Calculated properties

KSrPuBr6 [P-31c, #163]; r2SCAN+rVV10; volume 37.8 Å³ per atom
ThMnPN [P4/nmm]; r2SCAN shifted to the HSE06 gap; refractive index at 589 nm (across c) 4.01; refractive index at 589 nm (along c) 3.44
ErCl3 (erbium chloride) [C2/m, #12]; r2SCAN+rVV10; formation energy -2.69 eV per atom; vs experiment: formation enthalpy -231.8 kcal/mol (298 K, solution calorimetry)
CaLaCu2Si2 [P-3m1, #164]; DFT (r2SCAN); wavelength (dip in reflectance) 460 nm; reflectance (dip in reflectance) 33 %